DFT (r2SCAN) gives the As_Si substitutional defect at the (110) twin boundary in MnP-type NiSi (substituting for Si 1.0 Å from the boundary plane, one solute atom per 0.68 nm²) (remark: not checked against measurements) an energy change on moving the solute from a substitutional site in bulk NiSi to the segregation site of 0.05 eV.